Crystal	System	Method	Remark	Reaction energy for cluster(N) → cluster(N−1) + isolated adatom, all adsorbed [eV]
Al_6 on F-terminated TiN(111), F filling every site of the next N layer	lowest-energy isomer identified, without surface reaction	r2SCAN+rVV10	this method missed its lab check; the intact adatom is only metastable; a larger cell may hold a lower, longer shape; rests on an intact structure that is metastable against reacting with the surface; an idealized termination	1.94
a 5-atom Sb cluster on α-cristobalite SiO2(101) with 2.4 OSiMe3 and 2.4 OH per nm²	lowest form found, unreacted with the surface	rev-vdW-DF2	the same calculation in r2SCAN+rVV10 missed its lab check; an atom lies within the surface; may include a change of the surface itself; includes the cost of raising sunken adatoms to the surface	1.60